r²SCAN+rVV10 run on amorphous SiO2 with 4.1 OH/nm², reaction O-H* + SiMe2(tBu)(NMe2) → O-SiMe2(tBu)* + HNMe2 (SiMe2(tBu)(NMe2) = (tert-butyl)(dimethylamino)dimethylsilane), 1.45 nm² cell (remark: one patch of a glass that a learned potential made; the slab has a lower form) finished: Bader charge of the reacting O atom at the transition state = -1.60 e, Bader charge of the reacting H atom at the transition state = 0.49 e, Bader charge of the reacting Si atom at the transition state = 2.92 e, Bader charge of the reacting N atom at the transition state = -1.33 e